Formula; System; Method; Remark; High-frequency dielectric constant along a; ion-clamped dielectric constant along b; ε^∞_cc
rock-salt MgO with 2 Li in place of Mg and 2 F in place of O in a 16 f.u. cell; lowest arrangement found, stress-free, space group Fmmm, pseudocubic axes a ≤ b ≤ c; LDA; the same calculation in PBEsol on the r2SCAN+rVV10 structure missed its lab check; 2.98; 2.98; 2.98
RP Sr5Zr4O13; cell and ions fully relaxed at 0 GPa, Cmc2₁, Ruddlesden-Popper prototype axes ordered a ≤ b; LDA; the same calculation in PBEsol on the r2SCAN+rVV10 structure missed its lab check; 4.51; 4.51; 4.46
anatase cell of 16 TiO2 units in which gadolinium replaces 1 of the titanium atoms and fluorine replaces 1 of the oxygen atoms; most stable configuration found, fully relaxed, Pm symmetry, ideal anatase axes, a ≤ b; PBEsol on r2SCAN+rVV10 geometries; "this method missed its lab check; functionals give different space groups"; 6.30; 6.48; 5.94
anatase-type TiO2 with Ti-site co-doping by 1 Y and 1 V per 16 formula units; space group P1, fully optimized lattice, most stable atomic arrangement found, axes referred to ideal anatase with a ≤ b; PBEsol; the same calculation in PBEsol on the r2SCAN+rVV10 structure missed its lab check; 6.42; 6.53; 6.06
perovskite CaTiO3 with 4 Na for Ca and 4 Nb for Ti in 8 formula units; one quasi-random cell, stress-free, space group P1, pseudocubic axes a ≤ b ≤ c; LDA; the same calculation in PBEsol on the r2SCAN+rVV10 structure missed its lab check; 6.08; 6.03; 5.92
perovskite-type BaTiO3 in which sodium replaces 1 of the barium atoms and fluorine replaces 1 of the oxygen atoms in 8 formula units; zero-stress geometry in P1, lowest-energy atomic arrangement found, axes chosen so that a_pc ≤ b_pc ≤ c_pc; PBEsol; "the same calculation in PBEsol on the r2SCAN+rVV10 structure missed its lab check; functionals give different space groups"; 6.16; 5.84; 5.46
perovskite SrZrO3 supercell of 8 formula units with 1 Zr replaced by In and another 1 by Nb; lowest-energy config. found, stress = 0, SG P-1, pseudocubic a ≤ b ≤ c; PBEsol; the same calculation in PBEsol on the r2SCAN+rVV10 structure missed its lab check; 4.70; 4.72; 4.72